compound, symmetry, system, functional, remark, result
diamond cubic silicon, Fd-3m, "defect pair of gold at a substitutional site and chromium in an interstitial position, in its lowest form at each charge", DD-r2SCAN, -, "charge-state transition level (0/-1) referenced to the VBM 1.02 eV; pressure coefficient of the energy separation from the VBM up to the (0/-1) level 2 meV/GPa; d(E_C − E_T)/dp, 0/-1 level -19 meV/GPa"
"AlCl3* + CuCl* → AlCl4* + Cu* over Al/Cu-terminated η2-CuAl(001), axes labelled so that b < c < a", -, -, harmonic transition-state theory on r2SCAN+rVV10//rev-vdW-DF2, "the same calculation in rev-vdW-DF2 missed its lab check on barriers; only an estimate, as no saddle converged; further bonds break past the saddle", "log10(k_f/s⁻¹) at 200 °C, per site at unit coverages 4.6; log10(k_f/s⁻¹) at 300 °C, per site at unit coverages 6.0; log10(k_f/s⁻¹) at 400 °C, per site at unit coverages 7.1; log10 of the backward rate constant in site⁻¹ s⁻¹ at 300 °C and unit coverages 13.1"
cubic diamond (carbon), -, "gold at a substitutional site, charge -2, spin 1/2, about Cs symmetry", DD-PBE0 on HSE06 geometries, -, combined contribution of all gold atoms to the net spin magnetisation 0.26 electrons; combined contribution of all carbon atoms to the net spin magnetisation 0.74 electrons
amorphous GaZnO_x (Ga/Zn = 1/2), -, "O atom (bonded to 2 Ga and 2 Zn; 2.65 Å from the defect) at an O vacancy with one H 2.1 Å away (charge +1; as H on metal; the missing O was bonded to 3 Ga; the metals nearest to the vacant site are Ga at 1.9 Å, Ga at 2.2 Å, Ga at 2.4 Å, Zn at 2.6 Å and Zn at 2.7 Å)", r²SCAN, "not checked against measurements; a learned potential made the glass; without the cell's charged background, about 0.2 eV higher per unit of positive charge; with the core hole its sign may differ", "initial-state contribution to the O 1s binding energy shift from the average over O atoms in the defect-free film 0.42 eV; O 1s binding energy shift in the initial-state approximation, relative to the same atom without the defect 0.23 eV"
reaction HfCl4(g) + 5/2 Si2Cl6(g) + 3/2 H2(g) → HfSi(s) + 4 SiCl4(g) + 3 HCl(g), -, -, r2SCAN+rVV10//rev-vdW-DF2, "this method missed its lab check, putting depositions too far uphill", "ΔE_elec of reaction 2.91 eV; Gibbs reaction energy at 200 °C, all gases at 1 bar each 1.81 eV; Gibbs reaction energy at 300 °C, all gases at 1 bar each 1.59 eV; Gibbs reaction energy at 400 °C, all gases at 1 bar each 1.39 eV"
"hydroxylated α-cristobalite SiO2(101) (single silanols, 4.9 OH/nm²)", -, "band of the O-H stretch of OH bonded to Si (one mode per cell) at the reacting site after the step O-SiMe3* + AlCl3 → O-AlCl2* + SiMe3Cl (earlier: SiMe3(NMe2) binds at O-H and loses NMe2 as HNMe2), 1.6 nm² cell", rev-vdW-DF2, such values missed their lab check in r2SCAN+rVV10; the product may have lower forms, harmonic vibrational frequency 3657 cm^-1
amorphous In-Ga-Zn-O (In:Ga:Zn = 2:1:2), -, "O atom (bonded to 2 In and 1 Ga; 3.09 Å from the defect) at an O vacancy (charge +2; the missing O was bonded to 2 In and 1 Ga; nearest metals Ga at 2.0 Å, In at 2.4 Å, In at 2.4 Å, Zn at 3.1 Å and Ga at 3.3 Å)", r²SCAN, such values missed their lab check; a learned potential made the glass, ¹⁷O quadrupole coupling C_Q (eQV_zz/h) 5.09 MHz; η (EFG) 0.47
4H-silicon carbide, -, "defect pair of a carbon-on-silicon antisite defect and a magnesium-on-silicon substitution, on the quasi-cubic site of Si and the quasi-cubic site of Si, net spin 1 μB at charge -1 and 0 μB at charge -2", DD-r2SCAN, such values missed their lab check, "relaxation energy in charge state -1, from the equilibrium geometry of charge state -2 0.43 eV; S_HR in charge state -1, from the geometry of charge state -2 5.8; effective phonon frequency ħΩ for charge state -1 in the -1/-2 configuration coordinate diagram 67 meV; relaxation energy in charge state -2, from the equilibrium geometry of charge state -1 0.47 eV; S_HR in charge state -2, from the geometry of charge state -1 6.0; effective phonon frequency ħΩ for charge state -2 in the -1/-2 configuration coordinate diagram 74 meV"
tungsten trioxide, P21/c, arsenic in an interstitial position, r2SCAN with HSE06 band edges + a hydrogenic model with r2SCAN's band mass, a lower state may be missing; a charge may not be stable; the host's gap is unsure, charge-state transition level (+3/+2) referenced to the VBM 3.00 eV; charge-state transition level (+3/+2) under the CBM 0.11 eV
an adlayer of NiCp on Al-terminated Ni2Al3(10-11), -, 1.93 nm² cell, optB88-vdW//rev-vdW-DF2, not checked against measurements, "integral formation energy per adsorbate at 3.6 nm⁻², Ni(s)/CH4(g)/H2(g) references 4.00 eV; integral formation energy per adsorbate at 4.7 nm⁻², Ni(s)/CH4(g)/H2(g) references 4.61 eV"
the reaction Rh(EtCp)(cod)* → Rh(EtCp)* + cod* on Rh(211) precovered with 11.2 H per nm², -, "1.78 nm² cell, cod: 1,5-cyclooctadiene", rev-vdW-DF2, "this method missed its lab check on clean surfaces' barriers; an adsorbate's ring lies on the surface, and has nearly left its metal; the barrier may be too high, as the path starts above the reactants' lowest state; a lower path, on which other bonds change too, may exist; DFT didn't follow the whole path", activation energy (E_a) relative to the adsorbed reactant state 1.51 eV
bare Mo(110), -, "surface Mo atom (bonded to H and 10 Mo, and to Si of the adsorbate; level with the adsorbate-free surface's top heavy atom; one of 3 alike) beside reacted SiH3(NMe2) (split into C2H6NSi (on Mo) and 3 × H (on Mo)), coverage 0.89 per nm²", r2SCAN on r2SCAN+rVV10 geometries, other products may be lower, "Bader atomic charge q(Mo) in the electronic ground state 0.11 e; final-state partial charge on Mo from Bader analysis, including the charge of the core hole -0.38 e; difference between the highest and lowest initial-state Mo 3d5/2 shifts of like atoms 0.15 eV"
amorphous In-Ga-Zn-O (In:Ga:Zn = 2:1:3), -, "O atom (bonded to 1 In and 2 Zn; 3.63 Å from the defect) at an O vacancy holding one H (charge +1; as H on metal; the missing O was bonded to 4 In; nearest metals In at 2.1 Å, In at 2.2 Å, In at 2.4 Å, In at 2.7 Å and Zn at 3.0 Å)", r²SCAN, such values missed their lab check; a learned potential made the glass, ¹⁷O quadrupole coupling C_Q (eQV_zz/h) 5.32 MHz; η (EFG) 0.83
"Ge(100)-(2×1), with one H on each dimer atom", -, "reaction Ge-H* + Ti(OiPr)4 → Ge-OiPr* + TiH(OiPr)3 (ligand's swap with surface hydrogen), 1.28 nm² cell", RPBE//r2SCAN+rVV10, not checked against measurements, "max(E_j − E_i) over all states i and later states j of the reaction path, including the desorbed state 2.40 eV"
"yttrium-doped AlN, hexagonal BN-like polymorph with planarity enforced, 8.33% cation-site doping", -, "clamped to the wurtzite phase's (0001) plane at 0% biaxial strain, one quasi-random Al44Y4N48 cell", r2SCAN+rVV10, -, average AIM (Bader) charge of Al 2.52 e; average AIM (Bader) charge of Y 1.93 e; average AIM (Bader) charge of N -2.47 e
reaction of adsorbed WO2Cl2 with adsorbed Si(CH3)3 to form adsorbed WO2Cl and SiCl(CH3)3 on W(110), -, -, harmonic transition-state theory on rev-vdW-DF2, this method missed its lab check on barriers; an earlier saddle may be higher, log10 of the backward rate constant in site⁻¹ s⁻¹ at 300 °C and unit coverages 4.8